First-principles data

Q: What does r²SCANh give for the lithium copper vanadium oxide Li₂CuVO₄ (Pna2₁) (element: Li)?
A: The average lithium binding energy is 3.92 eV, the average voltage for full Li extraction is 3.92 V, the relative volume increase over the lattice with all lithium extracted is -9.4 %, the energy above the convex hull of competing phases for the host emptied of all lithium is 189 meV per atom, the calculated band gap after complete Li removal is 1.02 eV and the energy per unit mass of cathode active material vs. Li is 1093 Wh/kg.